compound & case & functional & remark & effective U for charge state 0 [eV] & effective U for charge state -1 [eV] \\
\hline
an As vacancy near the interface of Al2O3 on As-terminated In0.5Ga0.5As(001) & 9.7 Å into the In0.5Ga0.5As from interface 1, the upper As-terminated (001) face of In0.5Ga0.5As against Al2O3, at a site bonded to 2 Ga + 2 In & TASK & one site in one model; not converged with the cell's size; the same calculation in HSE06 missed its lab check & 0.03 & 0.43 \\